Computed values

According to HSE06 on r2SCAN geometries, an In atom (neighbours O at 2.02, 2.05, 2.08, 2.32 and 2.33 Å; nearest metal Ga at 3.13 Å; 5.38 Å from the defect) at an O vacancy (charge +1; the missing O was bonded to 1 Ga and 2 Zn; nearest metals Zn at 1.8 Å, Zn at 2.6 Å, Ga at 3.5 Å, Zn at 3.6 Å and Zn at 3.6 Å) in InGaZnO4 in the amorphous phase (remark: a learned potential made the glass; it may ionize in a larger cell; this form is never the stable one in HSE06) has a net s spin on the atom (in its PAW sphere) of 0.001 electrons, a net p spin on the atom (in its PAW sphere) of 0.000 electrons and a net d spin on the atom (in its PAW sphere) of 0.000 electrons.